[r2SCAN] N vacancy near the SiO2/GaN interface, polar faces of GaN, 5.9 Å into the GaN from interface 2, the N face, (000-1), of GaN against SiO2, at a site bonded to 4 Ga, Fermi level at the VBM of GaN, against N2 molecules (remark: one site in one model; not checked against measurements): formation energy, charge state +2 = 1.94 eV, formation energy, charge state +1 = 1.83 eV, formation energy, charge state 0 = 4.20 eV, formation energy, charge state -1 = 6.73 eV
[HSE06] self-trapped holes (a peroxide at charge +2) in amorphous Ga-Zn oxide (Ga:Zn = 1:5), on atoms within a few Å of an O site at the top of the valence band, originally bonded to Zn at 1.91 Å, Zn at 1.92 Å, Zn at 2.06 Å, Zn at 2.08 Å, Fermi level at the conduction band minimum, against the perfect film (remark: a learned potential made the glass; not checked against measurements, and a related check on crystals missed; a single hole may be bound too weakly; one site in one model; a lower form of another sort isn't counted): formation energy of the defect in the +1 charge state = 2.39 eV
[optB88-vdW//rev-vdW-DF2] CH2C(C)CC(CH)CH2 on Ru(10-15) (remark: the same calculation in rev-vdW-DF2 missed its lab check): E_form using CH4 gas and H2 gas as references = 6.21 eV
[HSE06] molecule of O2 occupying an interstice of a low-density amorphous InGaZnO4 network (mass density 5.53 g/cm³), mean for sites next to voids, Fermi energy at the conduction band edge, with respect to gaseous O2 (remark: a learned potential made the glass; not checked against measurements, and a related check on crystals missed; without dispersion): formation energy of the defect in the 0 charge state = 0.47 eV, formation energy of the defect in the -1 charge state = 0.03 eV, formation energy of the defect in the -2 charge state = -0.20 eV